Computed values

Compound; Symmetry; Case; Theory; Result
S₄SnZr; P3̄m1; (2,2) superlattice; r2SCAN+rVV10; average volume per atom 22.9 A^3/atom
I₆Rb₃Y; R3̄; -; LDA; calculated direct gap Eg,dir 3.388 eV
Co₃Ga₂V; P4/mmm; -; r2SCAN; average volume per atom 11.5 A^3/atom
3R-S₂Ta; R3m; +1% equibiaxial strain in (0001); rev-vdW-DF2; lowest optical-branch frequency at the BZ center (negative for an imaginary mode) 221.7 cm⁻¹